| compound | space group | theory | result | expt. |
|---|---|---|---|---|
| DyInPb2 | P4/mmm, no. 123 | PBEsol, at 300 K with vibrations | V(300 K) from PBEsol including phonons 26.74 A^3/atom | - |
| Be3TaBO7 | R3m | HSE06 | calculated VBM–CBM gap 5.36 eV | - |
| AuLuO2 | R-3m, no. 166 | HSE06 | calculated Eg (direct) 3.52 eV | - |
| B2Gd3N4 | Immm, no. 71 | PBEsol, Reuss's bound at 300 K | PBEsol Reuss bulk modulus KR at room temperature 155.5 GPa | - |
| I2SeTeTh | C2/m, no. 12 | r²SCAN | electron effective mass m* 0.81 m0 | - |
| Ga2GeO6Zn | R3, no. 146 | r²SCAN | m*_DOS,e 0.26 m0; effective electron mass mn* in the direction of lowest mass 0.26 m0; effective electron mass mn* in the direction of largest mass 0.26 m0; CB to CB+1 separation ΔE at the CBM k-point 3.87 eV; DOS effective mass md* for holes 7.69 m0; mh* along the lightest direction 2.76 m0 | - |
| AlF6MgNa | Imma, no. 74 | r²SCAN | ρ_calc 2.56 g/cm³; decomposition energy (negative if stable) 36 meV atom⁻¹; cohesive energy 4.95 eV per atom | - |
| AgGeLa3S7 | P6_3, no. 173 | r²SCAN | V/N 23.4 A^3/atom | - |
| Ag3Pt | Pm-3m, no. 221 | r²SCAN | V/N 16.6 A^3/atom | - |
| BaCd2I6 | P2/c, no. 13 | r²SCAN+rVV10 | V/N 42.1 A^3/atom | - |
| δ-aluminum oxide hydroxide | Pmn2_1, no. 31 | r²SCAN+D4 | ρ_calc 3.56 g/cm³; decomposition energy (negative if stable) 24 meV atom⁻¹ | density = 3.533 g/cm³ (δ) |
| GeSeTh | I4/mmm, no. 139 | r²SCAN | V/N 24.2 A^3/atom | - |
| L11 AgPd | R-3m, no. 166 | r²SCAN | ρ_calc 11.09 g/cm³; decomposition energy (negative if stable) -15 meV atom⁻¹; DOS at EF 0.48 per eV per atom | - |
| MgO2Zn | P4/mmm, no. 123 | HSE06 | calculated VBM–CBM gap 3.49 eV | Mg0.5Zn0.5O (alloy): band gap = 4.5 eV (film) |
| Ca2TiO4 | I4/mmm | a calculation of effective masses (r²SCAN on HSE06's structure, without spin-orbit coupling) | effective hole mass mh* along the direction of largest mass 2.19 m0; splitting between the top two valence bands at the VBM 0.37 eV; minimum energy separation to the next conduction band for states near the CBM 0.78 eV; smallest separation ΔE_min to the next band for near-edge hole states 0.25 eV | - |
| Ag2Br6Te | C2/m, no. 12 | r²SCAN+rVV10 | net magnetic moment μ 0.00 μB per atom | - |